DFT results

subsurface N_i in RuAl(100) (Al termination), N adlayer at 9.8 at./nm² (7 at./cell), most weakly held atom buried at its energetically preferred site 2.15–4.3 Å down, rest of the layer still on the surface | rev-vdW-DF2 | vibrational frequency of N in the fixed host (lowest of three modes) 451 cm⁻¹ | vibrational frequency of N in the fixed host (middle of three modes) 478 cm⁻¹ | vibrational frequency of N in the fixed host (highest of three modes) 763 cm⁻¹
one nitrogen atom introduced into the amorphous WSi2 structure, single-cell value, site of lowest energy, neighbors Si (1.72 Å), Si (1.74 Å), Si (1.76 Å) | r2SCAN meta-GGA (remark: a learned potential made the glass) | vibrational frequency of N in the fixed host (lowest of three modes) 326 cm⁻¹ | vibrational frequency of N in the fixed host (middle of three modes) 757 cm⁻¹ | vibrational frequency of N in the fixed host (highest of three modes) 803 cm⁻¹